DFT results

Calculations on Mo substituting for Ba in tetragonal BaTiO3 with DD-RSH-CAM (remark: the perfect host is probably unstable at 0 K; less sure for a partly filled d or f shell) yield a (2+/+) level relative to the valence band maximum of 3.00 eV and a (2+/+) level's depth below the conduction band minimum of 1.32 eV.